First-principles data

According to r2SCAN+rVV10 shifted to the HSE06 gap, Ba5TeSe4 [Immm] has a theoretical onset–gap separation (E_onset − E_gap) of 0.20 eV, a direct absorption edge (α = 10 μm⁻¹) of 3.16 eV, a direct optical absorption coefficient α at λ = 589 nm of 0.00 per μm and a limiting efficiency of a 0.5-micrometre-thick solar cell based on the direct absorption spectrum of 7.1 %.